CaBiF6 (R-3) / r2SCAN / bulk modulus 7 GPa
CaBi2O4 (P-1) / Meep, on r2SCAN with the gap of HSE06 / wire-grid extinction ratio at 193 nm 46.8 dB / wire-grid transmittance at 193 nm 27 %
NbBO4 (I41/a) / r2SCAN / shear modulus 138 GPa / Young's modulus 359 GPa
LaPa7O19 (R3m) / HSE06 / calculated least direct gap 3.46 eV
As2TeO8 (Cc) / r2SCAN+rVV10 / volume 11.9 Å³/atom
Ti5N2 (C2/c) / r2SCAN / bulk modulus 183 GPa
MnPt3O8 (P2/m) / HSE06 / net moment 0.12 μB/atom
Ba2ZnSbO6 (Fm-3m) / r2SCAN+rVV10 / shear modulus 44 GPa / Young's modulus 118 GPa